* Ce2N2Te (space group P-3m1): PBEsol hole effective mass (harmonic mean over directions) 0.942 m_e, Hill-averaged shear modulus GH 51.54 GPa, Young's modulus (Voigt–Reuss–Hill average) 132.4 GPa, elastic modulus C11 167.9 GPa, elastic modulus C12 84.51 GPa